Computed values

Calculations on an individual aluminum adatom on the surface of monolayer 1T-ZrS2 with r²SCAN+rVV10 (remark: may depend on the cell and k-mesh) yield a shortest distance to an S atom at the most stable adsorption site of 2.53 Å, an elevation above the unadsorbed surface's outermost atom at the energetically lowest site of 1.48 Å, a Bader partial charge at the energetically preferred site of 1.15 e and a size of the adatom's Hirshfeld spin moment at its lowest-energy binding site of 0.00 μB.